Simulation summary

Nb_i diffusion in ZrC (space group #225) was studied in r²SCAN, where its QTAIM (Bader) net atomic charge of Nb at the saddle point equals 1.17 e, its Nb magnetic moment at the saddle point equals 0 Bohr magnetons, its saddle-point relaxation volume equals 28.0 Å3, its minimum Nb-C distance at the transition state equals 2.00 Å and its minimum Nb-Zr distance at the transition state equals 2.26 Å.